Simulation summary

We ran r2SCAN on monoclinic Hg<sub>2</sub>Mg<sub>3</sub>SSe<sub>4</sub> (Cm) and found that its volume per atom is 26.8 Å^3/atom. We ran HSE06 on monoclinic OTi<sub>2</sub>Zn (P2<sub>1</sub>/m) and found that its average DOS within approximately ±0.4 eV of the Fermi level is 0.463 states/eV per atom. We ran r2SCAN on Sc substituting for Zr (ScZr) in monoclinic CaP<sub>4</sub>Y<sub>2</sub>Zr (P2/m) (1 out of 4) and found that its average DOS within approximately ±0.4 eV of the Fermi level is 0.187 states/eV per atom. When Pb substituting for Na in Na2Ti6O13 (C2/m) (1 in 4) is calculated with r2SCAN, the ΔE<sub>sub</sub> is 2.49 eV. When the (11-20) rhombohedral ClF<sub>2</sub>K surface (R-3m) (t<sub>film</sub> = 6.5 Å) is calculated with LDA, the calculated lowest direct bandgap is 3.087 eV. We ran PET-OMAD-S (machine-learned potential) on the (11-20) surface of Zr6AlN (R-3) (4.2 Å film) and found that its surface energy is 1.76 J m⁻². We ran PBEsol on a neutral Mg vacancy (11-fold site) in SrMg6Zn4 (P-6m2) (33-atom cell) and found that its average DOS within approximately ±0.4 eV of the Fermi level is 0.413 states/eV per atom. When a neutral Sb vacancy (VSb) (site 1 of 4) in monoclinic Sb<sub>8</sub>Se<sub>3</sub> (C2/m) (44 atoms/cell) is calculated with r2SCAN+rVV10, the average DOS within approximately ±0.4 eV of the Fermi level is 0.217 states/eV per atom. We ran r2SCAN on a neutral Se vacancy (4-fold site) in Sn2Ge5Se3Te4 (P1) (28-atom cell) and found that its mean radial shift ⟨Δr⟩ of the defect's first neighbours (negative if inward) is -0.421 Å and its maximum host-atom displacement Δr<sub>max</sub> is 2.155 Å. We ran PBEsol on the (001) orthorhombic AsPd<sub>8</sub>Zn<sub>2</sub> surface (Immm) (t<sub>film</sub> = 6.6 Å) and found that its surface energy is 1.54 J m⁻². When the (11-20) rhombohedral AsTe<sub>2</sub>Tl surface (R3m) (t<sub>film</sub> = 4.2 Å) is calculated with r2SCAN, the valence band maximum below the vacuum level is 5.10 eV. We ran HISS+SOC on a neutral Sn vacancy (next to 6 S) in a sheet of Sn4TeS7 (36-atom cell) (remark: doubtful) and found that its CBM depth below vacuum is 5.33 eV. When the (11-20) hexagonal AgAl<sub>2</sub>AuO<sub>4</sub> surface (P-6m2) (t<sub>film</sub> = 7.2 Å) is calculated with HSE06, the calculated lowest direct bandgap is 1.608 eV. We ran PBEsol on monoclinic Al<sub>2</sub>Co<sub>3</sub>GeTi<sub>2</sub>W (Pm) and found that its ΔH<sub>f</sub> is -0.33 eV atom⁻¹. We ran r2SCAN+D3(BJ) on a 2D sheet of monoclinic HfNb<sub>2</sub>S<sub>8</sub>Ta (C2/m) (2-layer slab) and found that its average DOS within approximately ±0.2 eV of the Fermi level is 0.358 states/eV per atom. We ran TM on hexagonal MoPt<sub>3</sub> (P6<sub>3</sub>/mmc) and found that its average DOS within approximately ±0.4 eV of the Fermi level is 0.801 states/eV per atom. We ran PBEsol on the (100) surface of Fe2Co5Si (Pbam) (7.2 Å film) and found that its average DOS within approximately ±0.2 eV of the Fermi level is 0.944 states/eV per atom, its DOS spin polarization near E<sub>F</sub> is -39.31 % and its maximum atom-resolved spin moment is 2.943 μB. We ran HSE06 on Lu substituting for Y (LuY) (next to 2 Al, 10 Y and 1 Zn) in triclinic Al<sub>2</sub>Y<sub>8</sub>Zn (P-1) (1 out of 24) (remark: doubtful: it includes the strain energy of another functional's geometry) and found that its ΔE<sub>sub</sub> is 0.09 eV. When monoclinic Hf<sub>2</sub>S<sub>6</sub>SeTeZr<sub>2</sub> (Cm) is calculated with r2SCAN+D3(BJ), the volume per atom is 24.1 Å^3/atom. When Br substituting for Te (site 1 of 4) in Sn5Te7 (P-3m1) (1 in 21) is calculated with rev-vdW-DF2, the average DOS within approximately ±0.4 eV of the Fermi level is 0.531 states/eV per atom. When Ag4GeSb3Te8 (R-3m) is calculated with OFR2 (remark: doubtful: it includes the strain energy of another functional's geometry), the ΔH<sub>f</sub> is -0.08 eV atom⁻¹. We ran PBEsol on the (10-11) rhombohedral Ag<sub>2</sub>CSc<sub>2</sub> surface (R-3m) (t<sub>film</sub> = 11.2 Å) and found that its average DOS within approximately ±0.2 eV of the Fermi level is 0.644 states/eV per atom. We ran PBEsol on the (10-10) trigonal CoPdSb<sub>2</sub> surface (P-3m1) (t<sub>film</sub> = 10.3 Å) and found that its surface energy is 1.02 J m⁻². We ran PBEsol on the (110) tetragonal Al<sub>2</sub>Co<sub>3</sub>W surface (P4/mmm) (t<sub>film</sub> = 7.7 Å) and found that its surface energy is 2.81 J m⁻². When the (110) tetragonal HfMgPdZr surface (P4mm) (t<sub>film</sub> = 13.8 Å) is calculated with PBEsol, the average DOS within approximately ±0.2 eV of the Fermi level is 0.801 states/eV per atom. We ran PBEsol on LaZnAl (Imm2) and found that its average DOS within approximately ±0.2 eV of the Fermi level is 0.528 states/eV per atom. We ran r2SCAN on Ti substituting for Cr (TiCr) in rhombohedral CrKS<sub>2</sub> (R3m) (1 out of 7) (remark: doubtful: the run may have ended in a false, metastable or unconverged electronic or spin state) and found that its calculated largest gap near E<sub>F</sub> is 1.520 eV and its calculated occupied-unoccupied gap is 0.000 eV. When the (100) tetragonal Ni<sub>2</sub>Pu<sub>2</sub>Sn surface (P4/mbm) (t<sub>film</sub> = 7.0 Å) is calculated with LDA (remark: not the ground state; doubtful: it includes the strain energy of another functional's geometry), the surface energy is 1.63 J m⁻². We ran HSE06 on the (10-10) surface of K2HfH6 (P-62m) (21.7 Å film) (remark: doubtful) and found that its CBM depth below vacuum is 0.57 eV. We ran PBEsol on the (101) tetragonal GeSY surface (P4/nmm) (t<sub>film</sub> = 17.2 Å) and found that its surface energy is 0.94 J m⁻². When trigonal CMoV (P3m1) is calculated with HSEsol, the average DOS within approximately ±0.2 eV of the Fermi level is 0.382 states/eV per atom and the avg. Fermi velocity v<sub>F</sub> is 5.954 10⁵ m/s. We ran PBEsol on monoclinic Ag<sub>4</sub>AuSn (Pm) (remark: doubtful: the k-mesh, or the interpolation on it, may be too coarse) and found that its cell length a is 3.096 Å, its lattice parameter b is 4.710 Å and its unit-cell edge length c is 7.481 Å.